Calculated properties

Y₂NBi (P4/nmm) by HSE06 → density of states N(E) averaged over approximately E_F ± 0.2 eV 0.037 states/eV per atom
brownmillerite dicalcium aluminate, at 2 GPa by PBEsol0 → calculated bandgap 6.00 eV